Calculated properties

Q: What does r²SCAN give for Mg6TaSb2N9 (space group C2/m)?
A: The volumetric mass density is 6.05 g/cc, the energy above the lowest-energy combination of other phases is 17 meV/atom and the cohesion energy is 4.47 eV per atom.

Q: What does r²SCAN give for caesium phosphate (Cs3PO4) (space group P213)?
A: The volumetric mass density is 4.67 g/cc and the cohesion energy is 4.43 eV per atom.

Q: What does r²SCAN give for Lu4O2NH5 (space group P-42m)?
A: The volumetric mass density is 9.08 g/cc, the energy above the lowest-energy combination of other phases is 58 meV/atom and the cohesion energy is 5.04 eV per atom.

Q: What does r2SCAN+rVV10 give for Li3Sb(OH)6Cl2 (space group P63mc)?
A: The volumetric mass density is 2.85 g/cc, the energy above the lowest-energy combination of other phases is 38 meV/atom and the cohesion energy is 3.81 eV per atom.

Q: What does r2SCAN+U give for LiVO3 (space group P-1)?
A: The volumetric mass density is 2.89 g/cc and the energy above the lowest-energy combination of other phases is -6 meV/atom.
When LiVO3 (monoclinic, C2/c) is measured, the density is 3.0005 g/cm³.

Task: estimate the r²SCAN result for Pt8Ag14F (platinum silver fluoride) (space group P2/m).
Answer: volumetric mass density 13.79 g/cc, energy above the lowest-energy combination of other phases 36 meV/atom, cohesion energy 3.89 eV per atom and electronic density of states at the Fermi level N(E_F) 0.34 per eV per atom

Task: estimate the r2SCAN+rVV10 result for B3ON2F (space group P212121).
Answer: volumetric mass density 2.21 g/cc, energy above the lowest-energy combination of other phases 28 meV/atom and cohesion energy 6.58 eV per atom

Q: What does rev-vdW-DF2 give for CsAgS (space group P4/nmm)?
A: The volumetric mass density is 5.54 g/cc and the energy above the lowest-energy combination of other phases is 74 meV/atom.

Task: estimate the r²SCAN result for MgVOsIr (space group F-43m).
Answer: volumetric mass density 13.65 g/cc, energy above the lowest-energy combination of other phases 41 meV/atom, cohesion energy 5.77 eV per atom and electronic density of states at the Fermi level N(E_F) 0.11 per eV per atom

Task: estimate the r²SCAN result for GeSiS4 (space group I-4).
Answer: volumetric mass density 2.72 g/cc, energy above the lowest-energy combination of other phases 9 meV/atom and cohesion energy 3.97 eV per atom

Q: What does r2SCAN+U give for LiCrF6 (lithium chromium fluoride) (space group R-3)?
A: The volumetric mass density is 3.10 g/cc and the energy above the lowest-energy combination of other phases is -21 meV/atom.

Q: What does r2SCAN+rVV10 give for In4SbAsP2 (space group C2)?
A: The volumetric mass density is 5.29 g/cc, the energy above the lowest-energy combination of other phases is 17 meV/atom and the cohesion energy is 3.24 eV per atom.

Task: estimate the r²SCAN result for GeSi (space group P-3m1).
Answer: volumetric mass density 3.91 g/cc, energy above the lowest-energy combination of other phases 27 meV/atom and cohesion energy 4.25 eV per atom

Task: estimate the r2SCAN+rVV10 result for stannite-type Cu2HgGeTe4.
Answer: volumetric mass density 6.71 g/cc, energy above the lowest-energy combination of other phases 1 meV/atom, cohesion energy 3.01 eV per atom and electronic density of states at the Fermi level N(E_F) 0.03 per eV per atom
In the lab, it shows a density of 6.743 g/cm³ (tetragonal, calculated from X-ray cell).

Q: What does r²SCAN give for lithium aluminum oxide (LiAlO2) (space group I-42d)?
A: The volumetric mass density is 2.72 g/cc, the energy above the lowest-energy combination of other phases is 30 meV/atom and the cohesion energy is 5.65 eV per atom.
In the lab, LiAlO2 (phase not stated) shows a density of 2.554 g/cm³.

Q: What does r²SCAN give for Ni4Zn2AlGe (nickel zinc aluminum germanide) (space group I4/mmm)?
A: The volumetric mass density is 8.23 g/cc, the energy above the lowest-energy combination of other phases is 29 meV/atom, the cohesion energy is 3.95 eV per atom and the electronic density of states at the Fermi level N(E_F) is 0.49 per eV per atom.

Task: estimate the r2SCANh result for La16AgBiIn14O48 (space group P-1).
Answer: volumetric mass density 7.23 g/cc

Q: What does r2SCAN+rVV10 give for tetraphosphorus hexaoxide (P4O6) (space group P21/m)?
A: The volumetric mass density is 2.46 g/cc, the energy above the lowest-energy combination of other phases is 183 meV/atom and the cohesion energy is 4.75 eV per atom.
As measured, it has a density of 2.135 g/cm³ (monoclinic) and a cohesive energy of 4393.7 kJ/mol, or 4.5538 eV per atom (enthalpy of atomisation at 298.15 K).

Task: estimate the r²SCAN result for CaTa26C27 (calcium tantalum carbide) (space group Fm-3m).
Answer: volumetric mass density 13.92 g/cc, cohesion energy 8.34 eV per atom and electronic density of states at the Fermi level N(E_F) 0.257 per eV per atom

Task: estimate the r²SCAN result for ScRhSe (scandium rhodium selenide) (space group F-43m).
Answer: volumetric mass density 6.81 g/cc, energy above the lowest-energy combination of other phases 213 meV/atom, cohesion energy 5.17 eV per atom and electronic density of states at the Fermi level N(E_F) 0.01 per eV per atom

Q: What does r²SCAN give for Ba3HfO5 (barium hafnium oxide) (space group P4/ncc)?
A: The volumetric mass density is 6.32 g/cc, the energy above the lowest-energy combination of other phases is 123 meV/atom and the cohesion energy is 6.12 eV per atom.

Task: estimate the r2SCAN+rVV10 result for GeSi7 (space group Pbam).
Answer: volumetric mass density 2.71 g/cc, energy above the lowest-energy combination of other phases 47 meV/atom and cohesion energy 4.68 eV per atom

Q: What does r²SCAN give for Mn5GaB2 (manganese gallium boride) (space group I4/mcm)?
A: The volumetric mass density is 7.01 g/cc, the energy above the lowest-energy combination of other phases is 89 meV/atom, the cohesion energy is 4.14 eV per atom and the electronic density of states at the Fermi level N(E_F) is 0.36 per eV per atom.

Q: What does r²SCAN give for Sc2Hf3Pt3Cu2Sn5 (space group C2)?
A: The volumetric mass density is 10.30 g/cc, the energy above the lowest-energy combination of other phases is 30 meV/atom and the cohesion energy is 5.42 eV per atom.